DFT (r2SCAN) predicts that TiTa2CoAl8 (space group Pmm2, #25) has a ΔH_f of -0.30 eV atom⁻¹.
DFT (PBEsol) predicts that SrLa3Mg4 (space group I41/amd, #141) has a ΔH_f of -0.06 eV atom⁻¹.
DFT (r2SCAN) predicts that WMo2Co (space group R-3m) has an average DOS within approximately ±0.2 eV of the Fermi level of 0.759 states/eV per atom, a mean Fermi velocity ⟨v_F⟩ of 5.035 10⁵ m/s, a spin polarisation near the Fermi level of 4.73 % and a largest atomic spin magnetic moment of 1.702 μB.
hybrid DFT (HSE06) gives KMnVF6 (space group P312, #149) an a-axis lattice constant of 5.498 angstrom, a lattice parameter c of 5.626 angstrom, a density ρ of 2.920 g/cc, an average nearest-neighbour interatomic distance of 2.053 angstrom, a shortest F–neighbor distance in the first coordination shell of 1.951 angstrom and a maximum first-shell F–neighbour separation r_max of 2.135 angstrom.
PBEsol+D3 gives C6H5I2N (space group P212121, #19) (-1% biaxial strain parallel to (010)) a m_e* of 1.74 m0.
DFT (PBEsol) gives MgZnO2 (space group P3m1, #156) (uniaxial strain ε = -3% along [11-20]) a m_e* of 0.25 m0.
PET-OMAD-S (machine-learned potential) predicts that BeHg3Te3S (space group R3m, #160) has a ΔH_f of -0.20 eV atom⁻¹.
PBEsol+DMFT predicts that ZnCoO2 (space group Pmmm, #47) has a calculated band-gap energy of 2.26 eV.